DFT results

[GGA-PBEsol] monoclinic Zn6AsP2Br3 (P2) (remark: doubtful: the cell and its end members may not have kept one structure): ΔE_mix vs. P2 Zn2AsBr and P2 Zn2PBr = -5.992 meV/atom